Computed values

Crystal, Symmetry, Case, Functional, Result, observed
zincblende HgTe, -, -, GGA-PBE, mean distance to the nearest neighbour 2.882 Å; lattice constant a 6.656 Å; shortest distance from Hg to another atom 2.882 Å, "a = 6.46 Å (coloradoite, cubic)"
C49-TiSi₂, -, "[010] axis strained by +1.5%, remaining dimensions unchanged", GGA-PBEsol, mean distance to the nearest neighbour 2.489 Å; shortest distance from Si to its first shell of neighbours 2.396 Å; longest distance from Si to its first shell of neighbours 3.139 Å, -
NiCo2S4, Fd-3m, "+1.6% uniaxial strain along [110], other dimensions held", GGA-PBEsol, mean distance to the nearest neighbour 2.171 Å; shortest distance from S to its first shell of neighbours 2.148 Å; longest distance from S to its first shell of neighbours 2.230 Å, -
ordered SnS₀.₅Te₀.₅, Pm, at the lattice parameters of Ge₂STe, GGA-PBE, mean distance to the nearest neighbour 2.760 Å; mean distance from the Sn site to its first shell of neighbours 2.719 Å, -